formula & case & theory & remark & net spin magnetisation [Bohr magnetons] \\
\hline
one H atom on unsupported pristine monolayer WS2 in the 1H phase & at the saddle point for passage through the sheet & rev-vdW-DF2 on r²SCAN+rVV10 geometries & bonds of the sheet break open & 1 \\